First-principles data

Calculations on an atomically thin sheet of monoclinic Si₃C₅ (Cm) (1 layer thick) with rev-vdW-DF2 yield a cleavage energy of 0.4 J/m2.
When CaBr2 (Pnnm) is measured, the formation enthalpy is -2.359 eV/atom. Calculations on rutile-type CaBr2 (P42/mnm) with MACE-MPA-0 (machine-learned potential) yield a formation energy of -2.2 eV/atom.